Calculated properties

When Au2BeInAl [P63mc] is calculated with r²SCAN, the volume is 18 A^3/atom.
When KNbSe2 [P6_3/mmc, No. 194] (NM calculation) is calculated with r²SCAN, the bulk modulus B0 is 64 GPa.
We ran r²SCAN on La3Pt4In4 [Pbam, No. 55] and found that its volume is 25 A^3/atom.
When ZrI2Cl [Pmmn, No. 59] is calculated with HSE, the calculated minimum direct band gap is 1.10 eV.
When Ca2Hf5O12 [P-1] is calculated with GGA-PBE, the enthalpy of formation is -3.4 eV/atom.
We ran r²SCAN+rVV10 on Na3WCl6 [P2_1/c, No. 14] and found that its enthalpy of formation is -1.7 eV/atom.
We ran r²SCAN+U on Co3Fe8O16 [P2/m] and found that its calculated E_gap is 1.0 eV.
When LiTaOF4 [P4/n] is calculated with r²SCAN+rVV10, the magnetic moment per atom is 0.0 μB/atom.
When HgGa2Te4 [C2/m, No. 12] is calculated with r²SCAN+rVV10, the enthalpy of formation is -0.3 eV/atom.
We ran HSE06, on r²SCAN's cells on CdP4 [P21/c] and found that its rate of change of the HSE06 band gap with pressure is -70.3 meV per GPa.
We ran HSE on KBa2Nb3O10 [I4mm, No. 107] and found that its calculated E_gap is 2.0 eV.
When Li2CuF4 [C2/m, No. 12] is calculated with r²SCAN, the enthalpy of formation is -2.5 eV/atom.
We ran GGA-PBE on NiMnTeO6 [P312, No. 149] and found that its magnetic moment per atom is 0.0 μB/atom.
When LiMgAgC4 [C2, No. 5] is calculated with r²SCAN, the enthalpy of formation is 0.4 eV/atom.
When NaSrGdCl6 [P3, No. 143] is calculated with r²SCAN+rVV10, the density is 3.82 g/cm³, the energy relative to competing phases is -2 meV atom⁻¹ and the cohesive energy is 4.35 eV/atom.
We ran r²SCAN on Pr2Fe2O3S2 [I4/mmm, No. 139] and found that its density is 5.83 g/cm³.